Computed values

DFT-PBEsol predicts that the band of the bend of OH bonded to two Al (the highest in wavenumber of 4 such; one mode per cell) at the reacting site after the step O-H* + Si(nPr)Cl3 → O-Si(nPr)Cl2* + HCl on surface-hydroxylated α-Al₂O₃(0001) with bridge-bonded OH at an areal density of 15.3 nm⁻² (cell covering 1.4 square nanometres) (remark: such values missed their lab check in r2SCAN+rVV10; the product may have lower forms) has a band position (harmonic approximation) of 1085 cm^-1.
rev-vdW-DF2 gives the band of the Si-O stretch of OH bonded to Ru and Si (one mode per cell) at the reacting site after the step O-H* + Ru(EtCp)(dmpd) → O-Ru(EtCp)* + Hdmpd (dmpd = 2,4-dimethylpentadienyl) on (101) surface of α-cristobalite SiO₂ with 4.9 Q³ silanols/nm² (cell covering 1.6 square nanometres) (remark: such values missed their lab check in r2SCAN+rVV10; the product may have lower forms) a band position (harmonic approximation) of 821 cm^-1.
RPBE at r2SCAN's lattice gives a nitrogen dopant on an oxygen site adjacent to a nitrogen dopant on an oxygen site (NO–NO) in rhombohedral AlLaO₃ (charge +3, C1 symmetry, local vibrational mode: the only one, mainly a stretch of N-N) (remark: its lab check passed, but had no case like this) a harmonic wavenumber ν̃ of 1768 cm^-1.
rev-vdW-DF2 gives the band of the bend of OH bonded to three La (the 2nd highest in wavenumber of 3 such; one mode per cell) at the reacting site before the step O-HfCl3* + H2O → O-HfCl2(OH)* + HCl (earlier: HfCl4 binds at O-H and loses Cl as HCl) on hydroxylated h-La₂O₃(0001) (10.0 OH nm⁻²) (cell covering 1.2 square nanometres) (remark: such values missed their lab check in r2SCAN+rVV10; one of several forms of this termination; less sure, as it couples to atoms that were held) a band position (harmonic approximation) of 624 cm^-1.
RPBE at r2SCAN's lattice gives Mg on Hf's site next to N on O's site in HfO2 (Pca21) (charge +3, at a 3-fold site of O, C1 symmetry, local vibrational mode: the 2nd highest of 3, an asymmetric O-N-O stretch) (remark: its lab check passed, but had no case like this) a harmonic wavenumber ν̃ of 1188 cm^-1.
rev-vdW-DF2 predicts that the band of the scissor of NH2 bonded to Hf and Si (one mode per cell) at the reacting site after the step N-Hf(NH2)(NMe2)2* + NH3 → N-Hf(NH2)2(NMe2)* + HNMe2 (earlier: Hf(NMe2)4 binds at N-H and loses NMe2 as HNMe2, then NH3 replaces the grafted group's NMe2 with NH2, releasing HNMe2) on (0001) face of beta-Si₃N₄ carrying 6.0 NH₂ sites and 6.0 NH sites per nm² (cell covering 1.5 square nanometres) (remark: such values missed their lab check in r2SCAN+rVV10; the product may have lower forms) has a band position (harmonic approximation) of 1526 cm^-1.
r2SCAN+rVV10 gives the band of the antisymmetric C-H stretch of CH3 bonded to C (2 modes per cell) at the reacting site after the step Si-H* + Ru(EtCp)(dmpd) → Si-Ru(EtCp)* + Hdmpd (dmpd = 2,4-dimethylpentadienyl) on H-saturated Si(100)-2×1 (two H per dimer, one on each Si) (cell covering 1.2 square nanometres) (remark: the product may have lower forms) an intensity-weighted average harmonic wavenumber of 3095 cm^-1, a fundamental frequency in the Morse oscillator model of 2966 cm^-1 and a harmonic vibrational frequency upon H-to-D isotopic substitution of 2292 cm^-1.
rev-vdW-DF2 predicts that the band of the antisymmetric Ru-O stretch of O bonded to Hf and three Ru (2 modes per cell) at the reacting site after the step Hf(NMe2)4 → Hf(NMe2)3* + NMe2* on Ru(0001), with a quarter layer of O in hcp hollows (2×2) (1.0 nm² cell) (remark: such values missed their lab check in r2SCAN+rVV10; the product may have lower forms) has an intensity-weighted average harmonic wavenumber of 353 cm^-1.
DFT-PBEsol gives the band of the bend of OH bonded to two Zn (mixed with the bend of OH bonded to Ga; the higher in wavenumber of 2 such; one mode per cell) at the reacting site after the step O-H* + AlMe3 → O-AlMe2* + CH4 on a-InGaZnO₄ (6.9 OH/nm²) (cell covering 1.2 square nanometres) (remark: such values missed their lab check in r2SCAN+rVV10; one small patch, and a learned potential made the glass; the product may have lower forms) a band position (harmonic approximation) of 884 cm^-1.
DFT-r2SCAN gives an oxygen dopant on a phosphorus site adjacent to a phosphorus antisite on the indium site (OP–PIn) in cubic InP (F-43m) (charge +3, C3v symmetry, further mode above the host's phonon bands: the 2nd highest of 3, largest on a P with 4 In as neighbours) a harmonic wavenumber ν̃ of 356 cm^-1.
PBEsol at r2SCAN's lattice gives an oxygen dopant on an arsenic site adjacent to a silicon dopant on an aluminum site (OAs–SiAl) in zinc-blende AlAs (F-43m) (charge 0, C3v symmetry, local vibrational mode: the 2nd highest of 8, mostly of atoms other than the defect's O and Si) (remark: may lie within the host's longitudinal optical band) a harmonic vibrational frequency (64-site supercell, single k-point) of 409 cm^-1.
PBEsol at r2SCAN's lattice gives a carbon dopant on an arsenic site adjacent to an arsenic vacancy (CAs–VAs) in cubic GaAs (charge 0, C1 symmetry, local vibrational mode: the highest of 3, mainly a stretch of Ga-C) a harmonic vibrational frequency (64-site supercell, single k-point) of 615 cm^-1.
DFT-r2SCAN gives a carbon dopant on a sulfur site adjacent to a selenium dopant on a sulfur site (CS–SeS) in 2H-MoS₂ (P6₃/mmc) (2H polytype, at the measured lattice, charge 0, C3v symmetry, local vibrational mode: the 2nd highest of 3) a harmonic wavenumber ν̃ of 594 cm^-1 and a harmonic frequency with ¹³C substituted for ¹²C at the defect C atom of 575 cm^-1.
r2SCAN+rVV10 predicts that the band of the symmetric Mo-O stretch of O bonded to Mo and three Zn (mixed with the Zn-O stretch of O bonded to Mo and three Zn; one mode per cell) at the reacting site after the step MoO2Cl2 → MoO2Cl* + Cl* on uncovered wz-ZnO(10-10) slab (cell covering 1.3 square nanometres) (remark: such values missed their lab check in r2SCAN+rVV10; the product may have lower forms) has a band position (harmonic approximation) of 588 cm^-1.
HSE06 at r2SCAN's lattice gives a boron dopant on a silicon site adjacent to a carbon antisite on the silicon site (BSi–CSi) in 4H-SiC (P6₃mc) (4H polytype, charge 0, C1 symmetry, local vibrational mode: the 2nd highest of 5 found about its light atoms, mostly of atoms other than the defect's C and B, in a phonon gap) (remark: its lab check passed, but had no case like this; further local modes may be missing) a harmonic wavenumber ν̃ of 715 cm^-1.
r2SCAN+rVV10 gives the band of the O-H stretch of weakly hydrogen-bonded OH bonded to Hf and three Mg (the higher in wavenumber of 2 such; one mode per cell) at the reacting site after the step O-H* + Hf(NMe2)4 → O-Hf(NMe2)3* + HNMe2 on hydroxylated MgO(111), with 13.1 bridging OH per nm² (cell covering 0.9 square nanometres) (remark: such values missed their lab check in r2SCAN+rVV10; the product may have lower forms) a band position (harmonic approximation) of 3767 cm^-1 and a harmonic vibrational frequency upon H-to-D isotopic substitution of 2741 cm^-1.